{"formula": "Si adlayer on the Mo(321) surface", "case": "in-plane cell area 1.11 nm²", "xc": "rev-vdW-DF2", "average formation energy per adsorbate at a coverage of 0.9 nm⁻², relative to gas-phase SiH4 and H2 [eV]": -1.80, "average formation energy per adsorbate at a coverage of 2.7 nm⁻², relative to gas-phase SiH4 and H2 [eV]": -1.80, "average formation energy per adsorbate at a coverage of 5.4 nm⁻², relative to gas-phase SiH4 and H2 [eV]": -1.74, "average formation energy per adsorbate at a coverage of 6.3 nm⁻², relative to gas-phase SiH4 and H2 [eV]": -1.60, "average formation energy per adsorbate at a coverage of 8.1 nm⁻², relative to gas-phase SiH4 and H2 [eV]": -1.43, "average formation energy per adsorbate at a coverage of 10.8 nm⁻², relative to gas-phase SiH4 and H2 [eV]": -1.26}